First-principles data

formula	case	functional	remark	shortest W–W bond [Å]	W-W bond length (max) [Å]	bond length between surface W and adsorbate Cl [Å]
bare W(110)	surface W atom (bonded to 10 W, and to Cl of the adsorbate; level with the adsorbate-free surface's top heavy atom; one of 9 alike) beside reacted MoCl5 (split into Cl2Mo (on W) and 3 × Cl (on W)), coverage 0.88 per nm²	r2SCAN+rVV10	other products may be lower	2.67	3.17	2.61